First-principles data

P63mc Al4SiC4(10-10) on P63mc ZnO(10-10) by r2SCAN+rVV10 => work of separation 2.65 J/m², shortest distance across 1.80 Å, interface dipole -0.180 eV